DFT results

[r²SCAN+rVV10] Li₂PdH₄ in I4/mmm, no. 139: cell volume per atom = 9.2 Å³ per atom
[r2SCAN] In4GaN5 in Cmc21: E_form = -0.19 eV atom⁻¹
[r2SCAN] Cs₄CdGa₁₂Sb₆P₄ in Cm, no. 8: E_form = -0.37 eV atom⁻¹
[r²SCAN+D4] HfNbBi₂ in P2₁/m, no. 11: cell volume per atom = 26.3 Å³ per atom